We ran HSE03+SOC on the (010) face of TiPt₂ [Immm] (9.4-Å-thick slab) and found that its DOS near EF (about ±0.2 eV) is 0.763 states/eV per atom.